Simulation summary

lithium silver aluminum sulfide LiAgAl2S4 in I-4
functional: DFT-PBEsol
static dielectric constant ε_0: 7.6

tin silicide SnSi3 in R-3m
functional: MACE-MPA-0 (machine-learned potential)
lowest zone-centre optic mode frequency (negative when imaginary): 51.42 cm-1

GePb5C2 in R3m
functional: optPBE-vdW
DOS within ~0.2 eV of E_F: 0.346 states/eV per atom

HgSc2Se4 in P-42m, on the lattice of HgGa2Se4
functional: DFT-HSE06
lowest zone-centre optic mode frequency (negative when imaginary): 27.11 cm-1